ScTcSi (P-62m)
functional: r²SCAN
net spin moment: 0.00 μB per atom

AgTeS (P2₁3)
functional: GGA-PBEsol
net spin moment: 0.00 μB per atom